(100)-oriented TiO₂/ZrO₂ superlattice in the rutile structure, period of 3 + 1 cation planes, relaxed to zero stress, P2, referred to the parent rutile axes by r2SCAN+rVV10 (remark: not checked against measurements; the cell is polar, so this may be a frozen ferroelectric's response; undoped rutile TiO2 comes out much too soft) → ionic polarization calculated from formal charges 18.8 μC/cm²
perovskite CaTiO3, (001) film at +2% biaxial strain, space group Pmn21, pseudocubic axes a ≤ b by DFT-LDA (remark: not checked against measurements; the cell is polar, so this may be a frozen ferroelectric's response) → ionic polarization calculated from formal charges 15.6 μC/cm²